Computed values

Task: estimate the result of a mean-field microkinetic model on r2SCAN+rVV10//rev-vdW-DF2 (worse than guessing on published processes) for the MoOCl$_{4}$/SiH$_{4}$ thermal ALD process for MoSi$_{2}$ on Si-terminated hexagonal MoSi$_{2}$(10$\bar{1}$1) (doses: 10 Pa for 2 s then 100 Pa for 10 s, with 5 s purges) (remark: this model missed its lab check; some by-products' volatility is assumed; saturation is unsure, as dense layers rebuild the surface; no growth of MoSi2, with solid SiO2 favoured; that may be false, as this functional puts deposition too far uphill).
Answer: net Mo growth per cycle (100 °C) 0.00 atoms/nm² and net Si growth per cycle (100 °C) 0.00 atoms/nm²

Q: What does a mean-field microkinetic model on optB88-vdW//rev-vdW-DF2 (worse than guessing on published processes) give for thermal ALD of Mo on Mo(110) from MoCp2Cl2, then H2O2 (doses: 10 Pa for 2 s then 100 Pa for 10 s, with 5 s purges) (remark: this model missed its lab check; the precursor already loosens a ligand as it lands; the model has no sink for the precursor's carbon, so any that stays limits growth; saturation is unsure, as dense layers rebuild the surface; no growth of Mo, with solid C favoured; that may be false, as this functional puts deposition too far uphill)?
A: The net Mo growth per cycle (100 °C) is 0.00 atoms/nm² and the net Mo growth per cycle (200 °C) is 0.00 atoms/nm².

Q: What does a mean-field microkinetic model on optB88-vdW//rev-vdW-DF2 (worse than guessing on published processes) give for thermal ALD, film: Mo$_{5}$Si$_{3}$, starting surface: Mo$_{5}$Si$_{3}$(110), Si-terminated, pulse sequence: MoO$_{2}$Cl$_{2}$, SiH$_{3}$Cl (doses: 10 Pa for 2 s then 100 Pa for 10 s, with 5 s purges) (remark: this model missed its lab check; some by-products' volatility is assumed; saturation is unsure, as dense layers rebuild the surface; no growth of Mo5Si3, with solid SiO2 favoured; that may be false, as this functional puts deposition too far uphill)?
A: The net Mo growth per cycle (100 °C) is 0.00 atoms/nm², the net Si growth per cycle (100 °C) is 0.018 atoms/nm², the net Mo growth per cycle (200 °C) is 0.00 atoms/nm², the net Si growth per cycle (200 °C) is 0.00 atoms/nm², the net Mo growth per cycle (300 °C) is 0.00 atoms/nm² and the net Si growth per cycle (300 °C) is 0.00 atoms/nm².